Crystal	Case	Theory	Remark	Result
O vacancy with added N near the amorphous SiO₂/amorphous InGaZnO₄ interface	6.4 Å into the amorphous InGaZnO4 from interface 1	HSE06	one site in one model; this method missed its lab check	a_iso (14N, atom with the most spin, q = +2) 35.9 MHz
an N dangling bond (backed by two Si and one Al) near the interface of Si3N4 on the polar faces of Al0.25Ga0.75N	1.1 Å into the amorphous Si3N4 from interface 1, the metal face, (0001), of Al0.25Ga0.75N against Si3N4	HSE06	one site in one model; the carrier is trapped on other atoms nearby; this method missed its lab check	a_iso (14N, atom with the most spin, q = 0) 23.5 MHz
an O vacancy with added N near the interface of amorphous HfO2 on amorphous In3GaZn2O8	0.5 Å into the amorphous In3GaZn2O8 from interface 2	HSE06	one site in one model; this method missed its lab check	a_iso (14N, atom with the most spin, q = +3) 17.4 MHz
an O vacancy with added N near the interface of amorphous Al2O3 on amorphous InGa3Zn2O8	0.3 Å into the amorphous InGa3Zn2O8 from interface 1	HSE06	one site in one model; this method missed its lab check	a_iso (14N, atom with the most spin, q = +3) 23.0 MHz
an O vacancy with added NH near the interface of amorphous Al2O3 on amorphous InGaZnO4	1.5 Å into the amorphous InGaZnO4 from interface 1	HSE06	one site in one model; this method missed its lab check	a_iso (14N, atom with the most spin, q = +3) 22.7 MHz
an N dangling bond (backed by two Si) near the interface of SiO2 on Si3N4	6.0 Å into the amorphous Si3N4 from interface 2	HSE06	one site in one model; this method missed its lab check	a_iso (14N, atom with the most spin, q = 0) 34.7 MHz
interstitial H near the interface between nitrided SiO₂ and the polar faces of 4H-SiC	1.9 Å into the amorphous SiO2 from interface 1, the Si face, (0001), of 4H-SiC against nitrided SiO2, bonded to 1 N at charge +1, bonded to 1 Si at charge -1	HSE06	one site in one model; this method missed its lab check	a_iso (14N, atom with the most spin, q = 0) 65.1 MHz
an O vacancy with added NH near the interface of amorphous Al2O3 on amorphous InGaZn4O7	0.1 Å into the amorphous Al2O3 from interface 1	HSE06	one site in one model; the passivant doesn't stay bonded at the defect; this method missed its lab check	a_iso (14N, atom with the most spin, q = +1) 21.9 MHz